DFT results

When a niobium dopant on an iridium site in AlIr (space group Pm-3m) is calculated with RPBE on r²SCAN geometries, the Nb magnetic moment is 0.31 Bohr magnetons.